Simulation summary

| formula | symmetry | case | method | result |
|---|---|---|---|---|
| strontium tellurite (SrTeO$_3$) | P2$_1$/c | - | derived from a search for surface states (r2SCAN) | surface band gap as a percentage of the bulk gap at the semi-local level 99 % |
| ZrNi$_4$Zn | F-43m | - | r2SCAN | net spin moment 0.00 μ_B/atom |
| AgCdVO4 | Pnma | (001) surface | r2SCAN | specific surface energy 0.71 J m-2 |
| CuGa$_5$O$_8$ | F-43m | - | HSE06 | computed E$_g$^dir 0.39 eV |
| SnPOF$_7$ (100) surface | Pbca | - | r2SCAN+rVV10 | specific surface energy 0.16 J m-2 |
| A15 V$_3$Sb | - | - | r2SCAN | net spin moment 0.00 μ_B/atom |
| tetradymite-type Sb$_2$Te$_2$Se | - | - | HSE06+D3 | formation enthalpy -0.19 eV atom⁻¹ |
| CaThNb$_2$O$_8$ | C2 | - | r2SCAN | computed bandgap energy 4.24 eV |